Calculated properties

With DFT (r2SCAN), we obtain for a (011)-oriented surface of CaNdMgTaO6 (space group No. 7) a surface energy of 1.57 J/m².
Calculations on a (111)-oriented surface of Mg2IrAl intermetallic (space group No. 216) with DFT (r2SCAN) yield a surface energy of 1.01 J/m².
Calculations on a (2-1-16)-oriented surface of yttrium titanium nitride (Y8TiN6) (space group No. 148) with DFT-PBEsol yield a surface energy of 1.06 J/m².
With DFT (r2SCAN), we obtain for a (201)-oriented surface of Ca5Al2Bi6 intermetallic (space group No. 55) a surface energy of 0.50 J/m².
Calculations on a (021)-oriented surface of Au2SiO3 (space group No. 63) with DFT (r2SCAN) (remark: may be polar) yield a surface energy of 0.54 J/m².
Calculations on a (21-30)-oriented surface of hexagonal FeInO3 with r2SCAN+U yield a surface energy of 1.38 J/m².
With DFT (r2SCAN), we obtain for a (10-14)-oriented surface of iron cobalt germanide (Fe2Co3Ge) (space group No. 164) a surface energy of 2.20 J/m².
With DFT (r2SCAN), we obtain for a (021)-oriented surface of VSbO5 (space group No. 9) (remark: may be polar) a surface energy of 0.57 J/m².
Calculations on the (100) surface of Mn3Pd7 (space group C2/m) with r2SCAN+rVV10 yield a surface energy of 2.02 J/m².
Calculations on a (001)-oriented surface of lithium zinc aluminum selenide (LiZn2AlSe4) (space group No. 121) with DFT (r2SCAN) yield a surface energy of 0.55 J/m².
With DFT (r2SCAN), we obtain for a (001)-oriented surface of sodium nickel oxide (NaNi3O6) (space group No. 12) a surface energy of 0.50 J/m².
Calculations on a (210)-oriented surface of ScNi2Al intermetallic (space group No. 225) (without spin polarization) with DFT-PBEsol yield a surface energy of 2.04 J/m².
With DFT (r2SCAN), we obtain for the (210) surface of CaMnO3 (space group Pnma) a surface energy of 1.56 J/m².
Calculations on the (102) surface of La3IrSn (space group Pnma) with DFT (r2SCAN) (remark: perhaps lowered by a distortion) yield a surface energy of 0.83 J/m².
With r2SCAN+rVV10, we obtain for a (110)-oriented surface of strontium nitride (Sr3N2) (space group No. 206) (remark: may be polar) a surface energy of 0.82 J/m².
Calculations on a (310)-oriented surface of lead tungsten oxide (Pb2WO5) (space group No. 12) with DFT (r2SCAN) yield a surface energy of 0.35 J/m².
With DFT (r2SCAN), we obtain for the (2-1-13) surface of Mg3GeN3 (space group R-3) (remark: perhaps lowered by a distortion) a surface energy of 1.13 J/m².
With r2SCAN+rVV10, we obtain for the (10-17) surface of Ca2AsI (space group R-3m) a surface energy of 0.54 J/m².
Calculations on a (2-1-16)-oriented surface of CaTi(BO3)2 (space group No. 148) with DFT (r2SCAN) yield a surface energy of 0.92 J/m².
With DFT (r2SCAN), we obtain for a (101)-oriented surface of RhPdSn intermetallic (space group No. 62) a surface energy of 1.37 J/m².
Calculations on a (100)-oriented surface of YAuIn2 intermetallic (space group No. 139) with DFT (r2SCAN) yield a surface energy of 0.98 J/m².
Calculations on a (102)-oriented surface of strontium magnesium germanide (SrMgGe) (space group No. 62) with DFT (r2SCAN) yield a surface energy of 0.80 J/m².
Calculations on a (10-14)-oriented surface of calcium hafnium nitride (CaHfN2) (space group No. 166) with r2SCAN+rVV10 yield a surface energy of 1.34 J/m².
Calculations on a (102)-oriented surface of Mo5SiB2 T2 phase with DFT (r2SCAN) yield a surface energy of 2.88 J/m².